Calculated properties

Crystal  Theory  Relative energy (starting structure = 0) [eV]
defect in silicon comprising 1 added As, 2 added C and 2 missing Si (geometry 227064)  Ours   (PBEsol)  0.61